Computed values

Crystal; Space group; System; Functional; Remark; Electron effective mass [m₀]; lab value
NaLiZrF6; P312; -; r²SCAN; doubtful; 5.91; -
IrSbTe; P213; -; r²SCAN; doubtful: two programs disagree under PBEsol; 1.05; -
Fe2Te3O12; P21/c; -; GGA-PBEsol; not the ground state; 1.60; -
Ba2BiCl; R-3m; -; r²SCAN; -; 0.43; -
In2Si2O7; C2/m; -3% biaxial strain in the (010) plane; GGA-PBEsol; -; 0.36; -
C2H8Cl2N4O2Zn; P-1; -; HSE06+D3; -; 0.64; -
Rb2TiClBr5; I4mm; -; rSCAN; doubtful; 2.23; -
RbKLi2Cd2Te4; C222; -; HSE; -; 0.18; -
Cu2HgSiS2TeSe; P1; -; optPBE-vdW; doubtful: the gap is so narrow that the bands may be inverted; 0.07; -
Cs2KRbS6; Cm; -; r²SCAN; -; 0.71; -
RbCdBiBr6; P312; -; r²SCAN; doubtful: two programs disagree under PBEsol; 1.09; -
Tl2MnF4; I4/mmm; -; N12; -; 0.48; -
PbHfS3; R3c; -0.8% biaxial strain in the (0001) plane; HSE; -; 0.41; -
BaTiTe3; P3m1; -; GGA-PBEsol; doubtful: the gap is so narrow that the bands may be inverted; 0.50; -
C8H8I4; P21/c; +3% uniaxial strain along [010], other dimensions held; r²SCAN; -; 1.84; -
LuNbO4; I41/a; on the lattice of LuBiO4; r2SCAN+D3(BJ); -; 2.19; -
KAg3CdC6N6; P312; +0.5% biaxial strain in the (0001) plane; GGA-PBEsol; -; 0.51; -
Al5Ga3N8; C222; +0.75% uniaxial strain along [100]; HSE; -; 0.33; -
ScAl3S4F4; P3m1; on the lattice of Al3GaS4F4; rVV10; -; 0.98; -
brownmillerite Sr2In2O5; Ima2; -; GGA-PBEsol; -; 0.30; -
C28H30O2S2; P-1; at 4 GPa; HSE06+D3; -; 1.19; -
Sn3Si2GeN8; Cm; at 5 GPa; GGA-PBEsol; -; 0.29; -
RbTlSc2Se4; P-6m2; -; HSEsol; -; 0.69; -
antifluorite dimagnesium carbide; -; -0.75% biaxial strain in the (001) plane; optB88-vdW; doubtful; 0.26; -
YMgAsO; P4/nmm; -; GGA-PBEsol; doubtful; 0.32; -
N (nitrogen); Immm; at 3 GPa; vdW-DF-cx; -; 1.59; -
Ga2Al3AsSb4; Cm; +2% uniaxial strain along [010], other dimensions held; mBJ; doubtful; 0.19; -
MoW3S8; Imm2; -1.5% uniaxial strain along [100], other dimensions held; rev-vdW-DF2; doubtful; 0.53; -
CdHg2Zn2Te5; R3m; -; HSE; -; 0.06; -
Kr (krypton); Fm-3m; -; HSEsol; doubtful: the result may owe much to the strain of another method's geometry; 0.52; Kr (solid, Fm-3m): electron mass 0.5 m_e (from Wannier series of methyl iodide impurity, impurity absorption spectra)
Ca4SbAsBr2; I-4m2; -; LAK; doubtful; 0.43; -
GaBN2; P-6m2; at 4 GPa; HSE06+D3; -; 0.51; -